{"compound": "a Ge dangling bond (backed by three Ge) with added H near the interface of GeO2 on Ge(110)", "system": "0.9 Å into the Ge from interface 1", "method": "HSE06", "remark": "one site in one model; a lower structure may be missing; not checked against measurements", "passivation reaction energy (negative if exothermic) exchanging atoms with H2 molecules (Fermi level at mid-gap of Ge) [eV]": -0.61}
{"compound": "gallium antimonide", "space_group": "#216", "system": "under (111)[1-10] shear, all other stress components relaxed", "method": "PBEsol", "true shear stress (at 21% shear strain) [GPa]": 3.69, "true shear stress (at 24.5% shear strain) [GPa]": 3.72, "true shear stress (at 28% shear strain) [GPa]": 3.62}
{"compound": "amorphous Ga-Zn oxide (Ga:Zn = 1:2)", "system": "O atom (bonded to 1 Ga and 2 Zn; 2.97 Å from the defect) at interstitial H (charge -1; as H on metal; nearest metals Zn at 1.6 Å, Zn at 1.6 Å, Ga at 3.0 Å, Zn at 3.5 Å and Zn at 3.6 Å)", "method": "r2SCAN", "remark": "not checked against measurements; a learned potential made the glass; usually not the lowest form at this charge; includes a lasting rearrangement of the glass; without the cell's charged background, about 0.2 eV higher per unit of positive charge; with the core hole its sign may differ", "initial-state O 1s binding-energy shift (relative to its element's mean in the defect-free film) [eV]": 0.06, "initial-state O 1s binding-energy shift (relative to the same atom without the defect) [eV]": 0.14}
{"compound": "rutile (titanium dioxide)", "system": "Ru replacing Ti (Ru_Ti), spin magnetic moments of 1 and 0 μB in charge states -1 and -2, respectively", "method": "r2SCAN", "remark": "depends on the cell's size; the host also self-traps holes; such barriers missed their lab check, and real ones can be far lower", "classical capture barrier from the configuration-coordinate curves (hole capture at charge -2) [eV]": 1.35, "Marcus capture barrier (hole capture at charge -2) [eV]": 1.28}
{"compound": "interstitial H near the interface of amorphous HfO2 on amorphous In2O3", "system": "3.2 Å into the amorphous In2O3 from interface 1, bonded to 1 O at charge +1, bonded to 1 In at charge -1, Fermi level at the VBM of amorphous In2O3, against H2 molecules", "method": "HSE06", "remark": "one site in one model; not checked against measurements", "formation energy (charge +1) [eV]": -3.34}
{"compound": "periclase (magnesium oxide)", "system": "Rh replacing Mg (Rh_Mg), spin magnetic moments of 1 and 0 μB in charge states +2 and +1, respectively", "method": "HISS", "mass-weighted displacement ΔQ between the charge states (+2/+1) [amu^½ Å]": 1.01, "largest displacement of an atom between the charge states (+2/+1) [Å]": 0.08}
{"compound": "cubic scandium oxide", "system": "complex of N replacing O and F replacing O (N_O–F_O), charge-state-specific ground-state geometry", "method": "DD-r2SCAN", "remark": "not checked against measurements", "relaxation volume (charge -1, Fermi level at the valence band top) [Å³]": 6.6, "relaxation volume (charge -1, Fermi level at the conduction band bottom) [Å³]": 5.3}
{"compound": "hexagonal germanium dioxide", "system": "complex of a H interstitial and a H interstitial (H_i–H_i), charge 0, C2 symmetry, local vibrational mode: the highest of 5, mainly a stretch of H-H", "method": "r2SCAN", "anharmonic fundamental wavenumber (along this mode alone) [cm-1]": 4224, "anharmonic first-overtone wavenumber [cm-1]": 8231, "anharmonic fundamental wavenumber (with D in place of both H) [cm-1]": 3033, "anharmonic H/D wavenumber ratio": 1.393, "anharmonic change of the wavenumber (from the harmonic one) [%]": -4.8}
{"compound": "InGaZnO4 (space group R3m) doped with 1.4×10²¹ cm⁻³ Ce on 11.1% of the Zn sites", "system": "crystal with separate Ga and Zn layers, neutral dopants in a periodic supercell, undoped r2SCAN lattice parameters, without SOC", "method": "r2SCAN", "remark": "not checked against measurements", "mean energy of the minority-spin Ce f level in the conduction band (above the valence band edge) [eV]": 5.06, "bottom of the minority-spin Ce f level in the conduction band (above the valence band edge) [eV]": 4.43, "top of the minority-spin Ce f level in the conduction band (above the valence band edge) [eV]": 5.72, "filling of the minority-spin Ce f level in the conduction band [%]": 0.0, "share on Ce of the minority-spin Ce f level in the conduction band [%]": 80}
{"compound": "substitutional C on the O site plus added H near the a-SiO2/a-InGaZnO4 heterointerface (interface model 2)", "system": "in the amorphous InGaZnO4, 3.4 Å away from interface 2", "method": "r2SCAN", "remark": "one site in one model; includes a wider rearrangement of the stack; an unsure charge correction; its depth differs with its charge; the passivant doesn't stay bonded at the defect; not checked against measurements", "binding energy (positive if bound) relative to interstitial H 5.0 Å into the amorphous InGaZnO4 (Fermi level at the VBM of amorphous InGaZnO4) [eV]": 0.04, "binding energy (positive if bound) relative to interstitial H 5.0 Å into the amorphous InGaZnO4 (Fermi level at mid-gap of amorphous InGaZnO4) [eV]": 0.04}
{"compound": "hexafluoroacetylacetone (enol) adsorbed on Si(100)-(2×1), with one F on each dimer atom", "system": "undissociated, 0.85 molecules/nm²", "method": "RPBE-D3//r2SCAN+rVV10", "remark": "not checked against measurements; at best metastable, as a reacted form is lower in r2SCAN+rVV10", "adsorption energy (negative if bound) [eV]": -0.22}
{"compound": "the reaction NHNH* → 2 NH* on Rh(100)", "method": "harmonic transition-state theory on optB88-vdW//rev-vdW-DF2", "remark": "the same calculation in rev-vdW-DF2 missed its lab check on barriers", "log10 of the forward rate constant in s⁻¹ (200 °C)": 5.8, "log10 of the forward rate constant in s⁻¹ (300 °C)": 7.1, "log10 of the forward rate constant in s⁻¹ (400 °C)": 8.1, "log10 of the backward rate constant in s⁻¹ (300 °C, per site at unit coverages)": -2.9, "log10 of the reaction probability per collision from the gas (300 °C)": 0.0}
{"compound": "reaction Ti(N(CH3)2)3(Cp)* → Ti(N(CH3)2)2(Cp)* + N(CH3)2* on Si-terminated C54-TiSi2(111) precovered with 2.8 (Cp) per nm²", "system": "supercell area of 1.82 nm²", "method": "r2SCAN+rVV10//rev-vdW-DF2", "remark": "the same calculation in rev-vdW-DF2 missed its lab check on clean surfaces' barriers; it binds differently on the clean surface", "energy of the transition state less that on the clean surface, both relative to the gas [eV]": 1.15}
{"compound": "adsorbate-free Ir(111) surface", "system": "ordered monolayer of the alkyne C10H18 (R-C≡CH → RCC* + ½ H2, R = octyl), 5.24 molecules/nm², 1 per cell", "method": "optB88-vdW on rev-vdW-DF2 geometries", "remark": "not checked against measurements; noisy by about 0.05 eV", "work function of the uncoated surface [eV]": 5.77}
{"compound": "reactant complex of the gas-phase ligand exchange NiH(tmeda)Cl + AlH3 → NiH2(tmeda) + AlH2Cl", "system": "triplet; tmeda: tetramethylethylenediamine", "method": "ωB97X-D3(BJ)", "remark": "a ground state's spin is unsure", "entropy at 298 K and 1 bar relative to the separated reactants [J/(mol K)]": -160.5}
{"compound": "In-Zn-O in the amorphous phase (In:Zn at. ratio 5:1)", "system": "Zn atom (bonded to 4 O; 2.98 Å from the defect) at interstitial H (charge -1; as H on metal; nearest metals In at 1.9 Å, In at 2.0 Å, In at 2.8 Å, Zn at 3.0 Å and In at 3.2 Å)", "method": "r2SCAN", "remark": "not checked against measurements; a learned potential made the glass; usually not the lowest form at this charge; includes a lasting rearrangement of the glass; without the cell's charged background, about 0.2 eV higher per unit of positive charge; with the core hole its sign may differ", "initial-state Zn 1s binding-energy shift (relative to its element's mean in the defect-free film) [eV]": -0.20, "initial-state Zn 1s binding-energy shift (relative to the same atom without the defect) [eV]": -0.04}